Computed values

Crystal & Case & Functional & Result \\
\hline
second transition state in the aqueous cleavage of the Si-C bond of Si(OH)3-C(SiH3)3 (a cluster model of SiC or SiCO) by HF2⁻ & 3 further explicit waters, etchant at 1 mol/L, associative path; at this point: Si-C breaks & ωB97M-V/SMD//B3LYP-D4 & Wiberg bond index (WBI) for the Si-C bond to the departing group 0.10; net atomic charge of the silicon centre from intrinsic atomic orbitals 1.97 e; leaving C atom charge (IAO) -1.54 e \\
first transition state in the aqueous cleavage of the Si-C bond of Si(OH)3-CH2SiH3 (a cluster model of SiC or SiCO) by F⁻ & 3 further explicit waters, etchant at 1 mol/L, associative path; at this point: Si-F forms & ωB97M-V/SMD//B3LYP-D4 & Wiberg bond index (WBI) for the Si-C bond to the departing group 0.75; net atomic charge of the silicon centre from intrinsic atomic orbitals 1.80 e; leaving C atom charge (IAO) -1.12 e; WBI(Si–F, forming) 0.24 \\
first intermediate in the aqueous cleavage of the Si-C bond of SiF3-CH(SiH3)2 (a cluster model of SiC or SiCO) by HF2⁻ & 3 further explicit waters, etchant at 1 mol/L, associative path; at this point: adduct & ωB97M-V/SMD//B3LYP-D4 & Wiberg bond index (WBI) for the Si-C bond to the departing group 0.73; net atomic charge of the silicon centre from intrinsic atomic orbitals 1.96 e; leaving C atom charge (IAO) -1.30 e \\
Si(OH)₃-CH₂Cl in water & unreacted, with the bond to be attacked shown as a dash & ωB97M-V/SMD//B3LYP-D4 & Wiberg bond index (WBI) for the Si-C bond to the departing group 0.73; net atomic charge of the silicon centre from intrinsic atomic orbitals 1.87 e; leaving C atom charge (IAO) -0.72 e; highest occupied molecular orbital (HOMO) energy -10.399 eV; LUMO level (possibly a diffuse orbital) 0.659 eV \\
third transition state in the aqueous cleavage of the Si-C bond of SiF3-CH3 (a cluster model of a low-k organosilicate) by acid hydrolysis with H3O⁺ & 3 further explicit waters, etchant at 1 mol/L, associative path; at this point: Si-O breaks & ωB97M-V/SMD//B3LYP-D4 & Wiberg bond index (WBI) for the Si-C bond to the departing group 0.81; net atomic charge of the silicon centre from intrinsic atomic orbitals 1.93 e; leaving C atom charge (IAO) -0.94 e \\